Simulation summary

hydroxylated (001) surface of monoclinic ZrO2 with 7.5 bridging OH groups per nm², N atom (in C9H17N2Zr; bonded to 2 C and Zr, and to Zr of the surface) of the adsorbed product of the step O-H* + ZrCp(NMe2)3 → O-Zr(C5H5)(NMe2)2* + HNMe2, adsorbed at an areal density of 0.93/nm² by HSE06 ΔSCF on r²SCAN+rVV10 geometries (remark: not checked against measurements; the product may have lower forms) → N 1s CLS relative to gas-phase ZrCp(NMe2)3 reference (N bonded to 2 C and Zr, mean over 3 atoms) 0.11 eV